First-principles data

When ordered Mg0.5Hg0.5BeTe2 [No. 156] (constrained to the CdHgBe2Te4 lattice) is calculated with HSE06, the computed band gap is 1.55 eV.
We ran HSE06 on ordered Ge0.125Si0.875 [No. 215] (uniaxial ε_[111] = +2.4%, ε⊥ = 0) and found that its computed band gap is 0.94 eV.